## film of Mo2N (101) [I41/amd] on GaN (11-20) [P63mc]
r²SCAN+rVV10 results
remark: this method failed a lab check: work of separation
ideal work of separation: 3.40 J/m2